Formula; System; Theory; Remark; ¹¹⁵In quadrupolar coupling constant C_Q [MHz]
amorphous InGaZnO4; In atom (bonded to 6 O at 2.12 to 2.28 Å), defect-free, quenched sample 5; HSE06 on r2SCAN geometries; "such values missed their lab check, which had only other elements; a learned potential made the glass"; 153